Calculated properties

1. tetragonal Mg4RhAg3 (P4/mmm, tetragonal): r2SCAN principal EFG component V_zz at the Rh site 2.59 ×10²¹ V/m², EFG asymmetry parameter η at the Rh site 0.00
2. La2GaAl3 (Pmm2): r2SCAN principal EFG component V_zz at the Ga site 0.88 ×10²¹ V/m², EFG asymmetry parameter η at the Ga site 0.09, magnitude of C_Q(Ga) 3.64 MHz, maximum gallium nuclear quadrupole resonance (NQR) frequency 1.83 MHz